DFT results

compound & case & method & remark & non-dissociative adsorption energy (negative if bound) [eV] \\
\hline
amorphous HfO2 with 6.7 OH nm⁻² after the reaction O-H* + WF6 → O-WF5* + HF & H2 adsorbed, 1.19 nm² cell & r2SCAN+rVV10 & not checked against measurements; one patch of a glass that a learned potential made; the precursor's own reaction is doubtful & -0.14 \\
amorphous WO3 with 4.1 OH per nm² (a model of tungsten's native oxide) & MoCl5 adsorbed on a full inhibitor layer of 3-hexyne (bound by hexyne + H* → C6H11*; 2.7 per nm²), less one molecule per cell,, 1.46 nm² cell & HSE06-D3(BJ)//r2SCAN+rVV10 & not checked against measurements; one patch of a glass that a learned potential made & -0.98 \\